Computed values

At the transition-state theory on ωB97M-V//r2SCAN+rVV10 level, the reaction O-H* + PH3 → O-PH2* + H2 on amorphous SiO2 dried to 1.4 free OH per nm², with strained Si atoms exposed (10 Pa gas pressure, 1.45 nm² cell) (remark: r2SCAN+rVV10 missed its lab check on sticking probabilities; one patch of a glass that a learned potential made; other bonds change too; the slab has a lower form; with estimated vibrations) shows a log k (base 10, k in s⁻¹) for the surface reaction from the adsorbed state at 250 °C of -19.8.
At the transition-state theory on optB88-vdW//r2SCAN+rVV10 level, the reaction N-[C2H6ClSi]* + Hf(NMe2)4 → N-Hf(NMe2)3* + [C2H6ClSi]NMe2 (Hf(NMe2)4 = tetrakis(dimethylamido)hafnium) at a full inhibitor layer of dichlorodimethylsilane (bound by SiMe2Cl2 + H* → SiC2H6Cl* + HCl; 2.6 per nm²), less one molecule per cell, on amorphous Si3N4, surface groups: 4.3 NH2/nm² + 4.3 NH/nm² (10 Pa gas pressure, 1.16 nm² cell) (remark: not checked against measurements; a higher saddle may lie on the way; an unconfirmed saddle; its edge-sharing tetrahedra may be unusually reactive; one patch of a glass that a learned potential made; the slab has a lower form; with estimated vibrations) shows a log k (base 10, k in s⁻¹) for the surface reaction from the adsorbed state at 250 °C of -20.0.